Simulation summary

second transition state in the aqueous cleavage of the Ge-O bond of Ge(OH)3-OSiH3 (a cluster model of SiGe's oxide) by HF2⁻, 2 further explicit waters, etchant at 1 mol/L, associative path; at this point: Ge-O breaks and H transfer; B3LYP-D4/C-PCM; Ge–O(leaving group) distance: 2.392 Å; imaginary-mode frequency ν_i (magnitude): 78 cm-1
a P vacancy near the interface of HfO2 on In-terminated InP(001), 8.0 Å into the InP from interface 1, the upper cation-terminated (001) face of InP against HfO2, at a site bonded to 4 In; HSE06 (remark: one site in one model; this method missed its lab check); isotropic 115In hyperfine splitting constant of the atom bearing the most spin density, in the +2 charge state: 1120.5 MHz
non-crystalline SrTiO3, reaction Ti-O + HCl → Ti-Cl + H-O of one molecule with one Ti-O bond, one representative 1.83 Å bond forming angles of 90°, 94° and 129° at O, with 5 O ligands on the attacked Ti and 2 Ti and 2 Sr on the leaving O; PBE0-D3(BJ) on r²SCAN+rVV10 geometries (remark: a learned potential made the glass); computed band gap E_g at Γ of the pristine host (no molecule present): 5.65 eV
polar orthorhombic (Pca21) HfO2 with Sc on 6.25% of the cation sites and compensating vacancies on 1.56% of the O sites, (111) film, biaxial strain ε = +1%, one quasi-random cation arrangement in a Hf30Sc2O63 cell; HSE06 on r²SCAN+rVV10 geometries (remark: not checked against measurements); computed electronic band gap (counting any defect levels): 5.10 eV
wurtzite GaN alloyed with Ca and Nb at 8.33% and 4.17% of the cation sites, respectively, unstressed, one Ga42Ca4Nb2N48 SQS, +P to −P along the lowest unconstrained path located, 48 f.u. switched; r²SCAN+rVV10 (remark: not checked against measurements); ferroelectric switching barrier: 96.9 meV per formula unit
clean Si(001)-2×1, strained by +1.5% in its plane, neutral P atom on Si's site, 2.44 nm² supercell; r²SCAN+rVV10 (remark: its k-points omit Γ, so the gap may be too wide; the reference's carrier lies at the surface, so it depends on that one's depth); highest occupied level of the slab (with P in the sixth atomic layer, relative to vacuum): -5.02 eV; lowest unoccupied level of the slab (with P in the sixth atomic layer, relative to vacuum): -4.89 eV; highest occupied level of the slab (with P in the ninth atomic layer, relative to vacuum): -5.01 eV; lowest unoccupied level of the slab (with P in the ninth atomic layer, relative to vacuum): -4.89 eV
Sn-O bond breaking by HCl(aq) in SnO2 modeled as a Sn(OH)2F-OSn(OH)3 cluster, 3 additional explicit water molecules, 1 M preassociated etchant, incoming ligand binds to the metal first; LC-ωPBE-D3(BJ)/SMD//B3LYP-D4 (remark: this method missed its lab check; includes the metal's uptake of water; the metal may hold too few waters; forms with a further bridge, which can be much lower, were left out); Gibbs free energy of the reactant complex relative to the separated reactants at 25 °C: -98.2 kJ mol⁻¹; free energy of the Sn–Cl bond-forming transition state TS1 relative to the isolated reactants at 25 °C: -79.8 kJ mol⁻¹; relative free energy of the pre-cleavage intermediate carrying a new non-aqua ligand on the metal (25 °C, sum of isolated reactants set to zero): -146.0 kJ mol⁻¹; Gibbs free energy of TS2 (Sn–O bond cleavage) relative to the separated reactants at 25 °C: -95.7 kJ mol⁻¹; G_rel of the product complex (25 °C, reference: infinitely separated reactants): -116.8 kJ mol⁻¹
gaseous BMe2(hfac), name: (hexafluoroacetylacetonato)dimethylborane; ωB97M-V//ωB97X-D3(BJ); C-centred 2p character of the orbital holding the additional electron in the structurally relaxed anion: 65 %; O-centred 2p character of the orbital holding the additional electron in the structurally relaxed anion: 26 %; F-centred 2p character of the orbital holding the additional electron in the structurally relaxed anion: 5 %; r_rms of the extra electron's orbital in the relaxed anion: 1.9 Å
additional O atom in a-TaB2, average over structural realizations; r2SCAN (remark: not checked against measurements; a most stable site has a host atom moved to another place, and a lower one may have been missed; a learned potential made the glass); zero-point correction to the solution energy at the most stable site (from triplet O2 gas): 0.05 eV
monoclinic HfO2 (space group P21/c), Sc on Hf's site, charge +1, spin 1, about C1 symmetry; DD-PBE0 on HSE06 geometries (remark: a lower, rearranged state exists); total hafnium spin population: -0.06 electrons; total oxygen spin population: 2.07 electrons; total scandium spin population: -0.02 electrons
Sc-doped antipolar orthorhombic Pbca Hf0.25Zr0.75O2 with 6.25% Sc on the cation sites and 1.56% charge-compensating O vacancies on the O sites, cell and ions relaxed to zero stress, single Zr23Hf7Sc2O63 SQS cell; r2SCAN (remark: not checked against measurements); pseudocubic lattice parameter, shortest axis: 5.037 Å; second-longest pseudocubic lattice parameter: 5.100 Å; maximum pseudocubic lattice parameter: 5.252 Å
elementary step SiH2F2* → SiH2F* + F* on the Si-terminated ZrSi2(021) surface, axes c < a < b; RPBE//rev-vdW-DF2 (remark: not checked against measurements); reaction energy for separately adsorbed reactants and products: -0.68 eV
bare w-ZnO(10-10), ordered monolayer of the carboxylic acid C5H10O2 (R-COOH → RCOO* + H*, R = butyl, H* on a surface anion), 4.47 molecules/nm², 3 per cell; optB88-vdW on rev-vdW-DF2 geometries (remark: not checked against measurements); reaction energy per molecule relative to the uncoated surface and gas-phase molecules (negative = favorable): -2.47 eV
germanium (Ge), monovacancy next to a substitutional phosphorus dopant (VGe–PGe), at the measured lattice, charge -2, spin 1/2, about Cs symmetry, nucleus: P with 3 Ge at 2.38 Å, part of the defect, 3.62 Å from the atom with the most spin; r²SCAN on HSE06 geometries (remark: probably depends on the cell's size; sensitive to the k-mesh); spin-up minus spin-down electron count in the atom's Voronoi cell: 0.005 electrons
Al-substituted wurtzite ZnO (cation-site fraction 4.17%) with compensating cation vacancies (cation-site fraction 2.08%), unstressed, one Zn45Al2O48 SQS, uniform polarity inversion across the flat-layer hexagonal state; r²SCAN+rVV10; V/N_cation at the transition state: 22.26 Å^3; axial ratio c/a at the transition state: 1.316; computed electronic band gap (at the transition state): 1.40 eV
the reaction MoH2Cp2(g) + 2 SiH3CH3(g) → MoSi2(s) + CpH(g) + 7/2 C2H2(g) + 11/2 H2(g); CCSD(T) with measured sublimation enthalpies and rev-vdW-DF2's formation energy of the solid; ΔH_298K for the reaction: 6.08 eV